dissociation of Ir(acac)3* into Ir(acac)2* and acac* on Ir(111) with 5.0 preadsorbed O atoms per nm², 1.61 nm² cell, acac: acetylacetonate | harmonic transition-state theory on r²SCAN+rVV10//rev-vdW-DF2 (remark: the same calculation in rev-vdW-DF2 missed its lab check on clean surfaces' barriers; DFT didn't follow the whole path; may be too fast, as any rise to the separated fragments isn't counted) | log10(k$_{f}$/s⁻¹) at 200 °C: -0.7 | log10(k$_{f}$/s⁻¹) at 300 °C: 1.9 | log10(k$_{f}$/s⁻¹) at 400 °C: 3.7
reaction cyclo[C(CH2CH3)(SiCl)CHCHCHCH]* → (EtCp)* + SiCl* on Ni/Si-terminated NiSi(010) (axes b < a < c) | harmonic transition-state theory on rev-vdW-DF2 (remark: this method missed its lab check on barriers) | log10(k$_{f}$/s⁻¹) at 200 °C: 5.9 | log10(k$_{f}$/s⁻¹) at 300 °C: 7.2 | log10(k$_{f}$/s⁻¹) at 400 °C: 8.1 | log10 of the reverse rate constant in s⁻¹ at 300 °C, per site at unit coverages: 2.3